DFT results

cubic Li3NbS4 (space group P-43m, no. 215)
functional: r²SCAN with independent particles and HSE06's gap
ion-clamped dielectric constant within the independent-particle approximation (IPA): 3.76
Abbe number Vd: 14.4
spread in the absorption edge across light polarizations: 0.00 eV
theoretical maximum solar cell efficiency for a film 500 nm thick: 0.0 %
optical absorption coefficient α at 589 nm: 0.00 per μm

LiNbO3-type magnesium metatitanate (space group R3c, no. 161)
functional: r²SCAN+rVV10
formation energy from the elements: -3.27 eV atom⁻¹
observed: MgTiO3 (geikielite, R-3): formation enthalpy -1572.6 kJ/mol, or -3.2598 eV/atom (298.15 K)